DFT results

compound; system; theory; remark; result
the Σ11 (113)[1-10] symmetric tilt grain boundary in diamond-cubic Ge; -; DFT-HSE06; not checked against measurements; work of separation 2.04 J/m²
pseudomorphic Mg/Nb(100); -; r2SCAN+rVV10; this method missed its lab check on wetting; "energy per atom to add monolayer 1 from the unstrained bulk metal (negative if it wets) -0.77 eV; energy per atom to add monolayer 2 from the unstrained bulk metal 0.01 eV; energy per atom to add monolayer 3 from the unstrained bulk metal 0.00 eV; change in surface energy from the first monolayer, against the bulk metal -1.13 J/m²; binding energy per atom of the first monolayer against free atoms (positive if bound) 2.58 eV; energy per atom to bury the first monolayer under the substrate's top layer 2.18 eV"
bare Ru(0001); "reaction [C2H5S]* + HfCl4 → Cl* + [C2H5S]HfCl3 at a full inhibitor layer of ethanethiol (bound by EtSH → C2H5S* + ½ H2; 6.3 per nm²), 1.57 nm² cell, gas at 10 Pa"; transition-state theory on r2SCAN+rVV10; "not checked against measurements; from a constrained structure, not a true saddle; with estimated vibrations"; "Arrhenius activation energy of the reaction from the adsorbed state (250 °C) 1.65 eV; log10 of the prefactor of the reaction from the adsorbed state in s⁻¹ (250 °C) 12.0; log10 of the rate constant of the reaction from the adsorbed state in s⁻¹ (250 °C) -3.9; log10 of the reaction probability per collision (250 °C) -17.4"
the gas-phase dissociative electron attachment e⁻ + C6F12O → CF3CFC(O)CF(CF3)2⁻ + F; parent molecule: perfluoro(2-methyl-3-pentanone); PBE0-D3(BJ)//ωB97X-D3(BJ); not checked against measurements; thermochemical threshold energy at 0 K 1.04 eV